Computed values

- elementary step Ni(CO)4* → Ni(CO)3* + CO* over the Ni/Si termination of NiSi(111) after deposition of 7.8 Ni atoms per nm², periodic surface cell of 1.16 square nanometres: RPBE//rev-vdW-DF2 (remark: an adsorbed state may be short-lived; it may split as it lands; the saddle is mainly another motion than the bond's breaking) activation barrier relative to the adsorbed reactant 0.07 eV
- the reaction RhCl(CO)2* → RhCl(CO)* + CO* on Rh(211) precovered with 7.5 NH per nm², 1.07 nm² cell: rev-vdW-DF2 (remark: this method missed its lab check on clean surfaces' barriers; the layer rearranges into a higher form than its reference, and a lower one may exist; an adsorbed state may be short-lived) activation barrier relative to the adsorbed reactant 0.16 eV
- surface reaction CH3OH_ads → CH3_ads + OH_ads on Ni2Al3(10-11), Al termination: rev-vdW-DF2 (remark: this method missed its lab check) activation barrier relative to the adsorbed reactant 0.98 eV, apparent activation barrier, referenced to the gas-phase reactant 0.04 eV
- reaction NiO(tmeda)* → Ni(tmeda)* + O* on Ni(111), tmeda: tetramethylethylenediamine: optB88-vdW//rev-vdW-DF2 (remark: the same calculation in rev-vdW-DF2 missed its lab check; the saddle has no imaginary mode on a rigid slab) activation barrier relative to the adsorbed reactant 0.05 eV
- the reaction CH3NH* → CH3N* + H* on Al/Ru-terminated RuAl(110): r2SCAN+rVV10//rev-vdW-DF2 (remark: the same calculation in rev-vdW-DF2 missed its lab check; the slab's lower magnetic state isn't used) activation barrier relative to the adsorbed reactant 0.63 eV
- loss of one H atom from adsorbed NH3 to the Ru(0001) surface, leaving NH2* and H*, at a CH2CHCH2 precoverage of 2.9 per nm², periodic surface cell of 1.02 square nanometres: r2SCAN+rVV10//rev-vdW-DF2 (remark: the same calculation in rev-vdW-DF2 missed its lab check on clean surfaces' barriers) activation barrier relative to the adsorbed reactant 1.01 eV, reverse activation energy relative to the separately adsorbed products 1.63 eV, coverage-induced shift of the transition-state energy from its clean-surface value, both relative to the gas phase 0.28 eV
- cleavage of HCHO* into CH2* and O* on the (111) face of iridium predosed with 2.5 Me-amd per square nanometre, 1.61 nm² cell, Me-amd: N,N'-dimethylacetamidinate: RPBE//rev-vdW-DF2 activation barrier relative to the adsorbed reactant 1.11 eV, reverse activation energy relative to the separately adsorbed products 1.13 eV
- the reaction C2H2* → 2 CH* on Al/Cu-terminated θ-CuAl2(101): RPBE//rev-vdW-DF2 (remark: the saddle has no imaginary mode on a rigid slab) activation barrier relative to the adsorbed reactant 1.75 eV, apparent activation barrier, referenced to the gas-phase reactant 0.30 eV